DFT results

a free-standing (010) film of 6 cation layers cut from antipolar orthorhombic (Pbca) HfO2, indexed on a 10.0 × 5.2 × 5.0 Å cell, with 2 × (O replaced by 2 F) on each face per 50 Å² cell by r2SCAN+rVV10 (remark: not checked against measurements; the k-mesh can miss a band edge) => electron affinity (from the bulk band edge, mean of both faces) 3.44 eV
free-standing (011) slab of polar orthorhombic (Pca21) ZrO2 with 8 cation layers, polar axis along c, each face with 1 × (2 N substituted for 3 O) per 38 Å² surface cell by HSE06 on r2SCAN+rVV10 geometries (remark: not checked against measurements; the k-mesh can miss a band edge) => electron affinity (polarization's positive face) 2.07 eV